Computed values

| compound | symmetry | system | functional | remark | γ_surf [J m⁻²] |
|---|---|---|---|---|---|
| SrAgBiSe3 | P21/m | (010) slab, thickness t = 6.3 Å | HISS+SOC | doubtful: it includes the strain energy of another functional's geometry | 0.54 |